{"formula": "calcium potassium iodide (CaK2I4)", "sg": "C2/m", "case": "lattice fixed to that of CaTl2I4", "xc": "r2SCAN", "remark": "doubtful", "electron band mass [m0]": 0.76}
{"formula": "C16H8Se3", "sg": "P212121", "case": "lattice fixed to that of C16H8S3", "xc": "HSE06+D3(BJ)", "electron band mass [m0]": 2.52}
{"formula": "Al5Ga2P4As3", "sg": "R3m", "xc": "r2SCAN", "electron band mass [m0]": 0.34}
{"formula": "BiAuRb2Cs3Sb", "sg": "R3m", "xc": "PBEsol", "electron band mass [m0]": 0.17}
{"formula": "strontium niobium oxide (Sr3Nb2O8)", "sg": "R-3m", "xc": "PBEsol", "electron band mass [m0]": 0.43}
{"formula": "ZnCu2SiS2Se2", "sg": "Fmm2", "case": "pressure: 8 GPa", "xc": "LDA", "electron band mass [m0]": 0.18}
{"formula": "SnSi5C6", "sg": "R3", "case": "-3% axial strain in the [0001] direction", "xc": "LDA", "electron band mass [m0]": 0.33}
{"formula": "oxygen (O)", "sg": "P42/mnm", "xc": "rVV10", "electron band mass [m0]": 1.75}